Q: What does WC give for MoPd2 (space group Immm) (remark: doubtful: it includes the strain energy of another functional's geometry)?
A: The formation energy per atom is -0.14 eV atom⁻¹.

Q: What does PBEsol give for CeNiSi (space group No. 194) (on the lattice of CeNiGe)?
A: The onset of the high-absorption region (α ≥ 10/μm) is 0.288 eV, the reflectance at 589 nm is 52.41 %, the refractive index at a wavelength of 589 nm is 2.937, the 589 nm extinction coefficient is 3.031, the refractive index at a wavelength of 193 nm is 1.792 and the 193 nm extinction coefficient is 2.358.

Q: What does PBE0-1/3 give for Li3AsO4 (space group P-43n) (+3% biaxial strain in the (001) plane, other dimensions held)?
A: The onset of the high-absorption region (α ≥ 10/μm) is 8.189 eV, the reflectance at 589 nm is 5.155 %, the refractive index at a wavelength of 589 nm is 1.587, the 589 nm extinction coefficient is 0.000, the refractive index at a wavelength of 193 nm is 1.736 and the 193 nm extinction coefficient is 0.000.

Q: What does HSE06+D3 give for Xe (space group P63/mmc) (remark: doubtful: two programs disagree under rVV10)?
A: The mean atomic volume is 72.0 Å^3/atom.

Q: What does GFN1-xTB (tight binding) give for Nb2MoWS6Se2 (space group No. 1) (-1% biaxial strain in the (001) plane)?
A: The mean atomic volume is 16.5 Å^3/atom.

Task: estimate the vdW-DF2 result for Zn5Se4Te (space group No. 71).
Answer: calculated bandgap energy 0.00 eV

Task: estimate the AM05 result for KRb2Pb2Cl8 (space group No. 2) (remark: doubtful: it includes the strain energy of another functional's geometry).
Answer: formation energy per atom -1.53 eV atom⁻¹

Task: estimate the Hartree-Fock result for TiAlO3 (space group No. 160).
Answer: magnetic moment 0.20 μ_B/atom

Q: What does MS0 give for Sc3FeO6 (space group No. 36) (spins ferromagnetic)?
A: The largest local spin magnetic moment μ_spin is 3.962 μB.

Task: estimate the r²SCAN result for Rb2NaP (space group No. 194).
Answer: mean atomic volume 33.9 Å^3/atom

Task: estimate the LAK result for HfWTi3C5 (space group No. 160) (at 6 GPa).
Answer: DOS near EF (about ±0.2 eV) 0.196 states/eV per atom

Task: estimate the PBEsol+SOC result for LaFeGa5 (space group P4/mmm) (remark: not the ground state; doubtful).
Answer: DOS near EF (about ±0.2 eV) 0.487 states/eV per atom